Formula, Space group, Case, Theory, Remark, Result
reaction Al(CH3CH(CH2)CH3)(dmap)* → Al(dmap)* + CH3CH(CH2)CH3* on Al-terminated NiAl(100), -, dmap: 1-dimethylamino-2-propoxide, rev-vdW-DF2, this method missed its lab check; the saddle has no imaginary mode on a rigid slab, activation barrier from the adsorbed reactant 0.56 eV
gaseous BF3(NCMe), -, name: (acetonitrile)trifluoroboron, binary-encounter-Bethe (BEB) theory on Hartree-Fock orbitals with an ωB97M-V threshold, not checked against measurements; its ionization threshold is unsure, total electron-impact ionization cross section at 15 eV 0.105 Å²; total electron-impact ionization cross section at 20 eV 1.20 Å²
(10-10)-oriented AlN whose outermost Al atoms each carry one NH2 and whose outermost N atoms each carry one H, -, "Ta atom (in H7N3Ta; bonded to 3 N, and to 2 N of the surface) of the adsorbed product of the step N-H* + N-Ta(NH2)4* → (N)2Ta(NH2)3* + NH3 (earlier: TaCl5 binds at N-H and loses Cl as HCl, then NH3 replaces the grafted group's Cl with NH2, releasing HCl (four times)), adsorbed at an areal density of 1.08/nm²", r2SCAN on r2SCAN+rVV10 geometries, "one NH2 had gained or lost an atom beforehand, which the equation doesn't show; the product may have lower forms", "Bader charge of Ta (ground state) 2.50 e; Bader charge of Ta (with the core hole, counting its charge) 2.31 e; adsorbate's gain of Bader electrons with the core hole (which overstates the charge transfer) 0.72"
bare monoclinic HfO2(-111), -, "C atom (in C2H5; bonded to 3 H and C) of the adsorbed product of the step GaEt3 → GaEt2* + Et*, coverage 0.76 per nm²", r2SCAN ΔSCF on r2SCAN+rVV10 geometries, "its lab check passed, but had no case like this; the product may have lower forms", "core-level C 1s binding energy (from the vacuum level of the adsorbate-free surface, calibrated to one measured line) 289.32 eV"
the reaction SiClCH2CHCH2* → SiCH2CHCH2* + Cl* on Co/Si-terminated CoSi2(110), -, -, optB88-vdW//rev-vdW-DF2, the same calculation in rev-vdW-DF2 missed its lab check; the surface itself rearranges, activation barrier from the adsorbed reactant 0.90 eV
"interfacial Ni in the Mo(110)/Ta-TaN(0001) coincidence interface (Ta-terminated TaN, WC structure type)", -, "Γ = 1/1.05 atoms/nm², 15:14 interface supercell, twisted by 0.4°, TaN lattice strained 1.4% and -0.7%", PBEsol, "the same calculation in r2SCAN missed its lab check; an idealized interface, with no sites tried inside the TaN", Rice-Wang change in the work of separation per solute atom (negative if embrittling) (solute on the TaN fracture surface) -0.50 eV
amorphous InGaZnO4 with 6.9 OH groups/nm², -, "surface Ga atom (bonded to 4 O; 4.7 Å below the adsorbate-free surface's top heavy atom) beside the adsorbed product of the step O-H* + O-AlMeCl* → (O)2AlCl* + CH4 (earlier: AlMe2Cl monomer binds at O-H and loses Me as CH4), adsorbed at an areal density of 0.86/nm²", PBEsol ΔSCF on r2SCAN+rVV10 geometries, "its lab check passed, but had no case like this; one small patch, and a learned potential made the glass; the surface is metastable, as it has a lower form; its calibration, in a metal, may not carry over; the product may have lower forms", "core-level Ga 2p3/2 binding energy (from the vacuum level of the adsorbate-free surface, calibrated to one measured line) 1121.33 eV"
monoclinic zirconium dioxide, P2_1/c, "Ta incorporated on the Zr sublattice paired with a vacant O site, charge 0, spin 1/2, on the O site with 4 Zr at a mean 2.21 Å, about C1 symmetry, nucleus: Zr with 6 O at 2.04 to 2.31 Å, 3.32 Å from the atom with the most spin", DD-PBE0 on HSE06 geometries, -, net spin on the atom (in its Voronoi cell) 0.027 electrons